Calculated properties

Experiment gives CdS (P63mc) a defect level below the conduction band of 33.8 meV (for In, donor) and a defect level below the conduction band of 0.03 eV (for In, donor, on Cd site). With HSE06, we obtain for an In atom occupying a Cd lattice site (In_Cd) in wurtzite cadmium sulphide (P6_3mc) (remark: further charges may be stable) a transition level above valence band (+1/0) of 2.20 eV and a transition level below conduction band (+1/0) of 0.03 eV.

Calculations on an O vacancy defect (v_O) in enstatite (magnesium metasilicate) (crystallographic site 8c, frac. coords. [0.17, 0.2, 0.72]) with r2SCAN with HSE06 band edges (remark: further charges may be stable) yield a transition level above valence band (+2/0) of 3.30 eV and a transition level below conduction band (+2/0) of 3.46 eV.

With HSE06, we obtain for a Cr atom occupying a Sc lattice site (Cr_Sc) in orthorhombic perovskite scandium aluminate a transition level above valence band (+2/+1) of 0.23 eV, a transition level below conduction band (+2/+1) of 6.34 eV, a transition level above valence band (+1/0) of 1.11 eV, a transition level below conduction band (+1/0) of 5.46 eV, a transition level above valence band (0/-1) of 4.00 eV and a transition level below conduction band (0/-1) of 2.57 eV.

Calculations on a Ce atom occupying an Y lattice site (Ce_Y) in Ge1 O8 Y4 (Pnma) (crystallographic site 4c, frac. coords. [0.02, 0.25, 0.03]) with HSE06 yield a transition level above valence band (+1/0) of 3.07 eV and a transition level below conduction band (+1/0) of 1.93 eV.

With r2SCAN with HSE06 band edges, we obtain for a P atom occupying a Si lattice site (P_Si) in Ba1 N10 Si7 (Pc) (Wyckoff position 2a (0.42, 0.03, 0.34)) a transition level above valence band (+1/-1) of 3.77 eV and a transition level below conduction band (+1/-1) of 1.50 eV.

Calculations on a vacancy–B defect pair (v_Al–B_Al) in 2H-aluminum nitride with r²SCAN (remark: B_Al–v_Al(+3) can rearrange into a lower defect; the host may rearrange around B_Al–v_Al(+3); B_Al–v_Al can rearrange into a lower defect) yield a transition level above valence band (+3/+1) of -0.44 eV.

With r2SCAN with HSE06 band edges, we obtain for Mg on Na's site in NaCdAs (Pnma) a transition level above valence band (+1/0) of 0.23 eV and a transition level below conduction band (+1/0) of 0.00 eV.

Calculations on a Sn atom occupying an In lattice site (Sn_In) in Ag2 In2 S1 Se3 (C2) with DD-RSH-CAM yield a transition level above valence band (+1/0) of 1.54 eV and a transition level below conduction band (+1/0) of 0.01 eV.

With r2SCAN+rVV10 with HSE06 band edges, we obtain for Eu on Li's site in Li3TlTiS4 (P-43m) a transition level above valence band (+2/+1) of 0.46 eV, a transition level below conduction band (+2/+1) of 3.15 eV, a transition level above valence band (+1/0) of 2.61 eV, a transition level below conduction band (+1/0) of 1.00 eV, a transition level above valence band (0/-1) of 3.21 eV and a transition level below conduction band (0/-1) of 0.39 eV.

With HSE06, we obtain for Dy vacancy in DyPdBi (F-43m) (remark: 4f levels left out) a transition level above valence band (0/-1) of 0.00 eV, a transition level below conduction band (0/-1) of 0.24 eV, a transition level above valence band (-1/-2) of 0.03 eV, a transition level below conduction band (-1/-2) of 0.21 eV, a transition level above valence band (-2/-3) of 0.08 eV and a transition level below conduction band (-2/-3) of 0.16 eV.

With HSE06, we obtain for a S self-interstitial (S_i) in silver niobium sulfide Ag3NbS4 (P-43m) a transition level above valence band (+1/0) of 0.18 eV, a transition level below conduction band (+1/0) of 2.38 eV, a transition level above valence band (0/-1) of 2.08 eV and a transition level below conduction band (0/-1) of 0.47 eV.

With HSE06, we obtain for an O self-interstitial (O_i) in barite (barium sulfate) a transition level above valence band (-1/-2) of 4.41 eV and a transition level below conduction band (-1/-2) of 3.71 eV.

With r2SCAN+rVV10 with HSE06 band edges, we obtain for a Sn atom occupying a Bi lattice site (Sn_Bi) in barium bismuth indium selenide Ba2BiInSe5 (Cmc2_1) a transition level above valence band (+1/0) of 0.95 eV, a transition level below conduction band (+1/0) of 0.83 eV, a transition level above valence band (0/-1) of 0.98 eV and a transition level below conduction band (0/-1) of 0.80 eV.

Calculations on antisite Zn on the Te sublattice (Zn_Te) in hexagonal zinc telluride (P6_3mc) with HSE06 yield a transition level above valence band (-1/-2) of 1.86 eV and a transition level below conduction band (-1/-2) of 0.48 eV.

Calculations on a N–C defect pair (N_O–C_O) in monoclinic zirconium dioxide (P2_1/c) with HSE06 (remark: C_O–N_O(+7) may not be converged; a level of C_O–N_O may be missing) yield a transition level above valence band (+7/+5) of 0.43 eV and a transition level below conduction band (+7/+5) of 4.77 eV.

Calculations on an O vacancy defect (v_O) in sodium tantalum oxide Na2Ta4O11 (R-3c) (site (0.03, 0.28, 0.53), multiplicity 36, Wyckoff letter f) with DD-RSH-CAM (remark: further charges may be stable) yield a transition level above valence band (+2/+1) of 5.01 eV, a transition level below conduction band (+2/+1) of 1.19 eV, a transition level above valence band (+1/0) of 5.31 eV and a transition level below conduction band (+1/0) of 0.90 eV.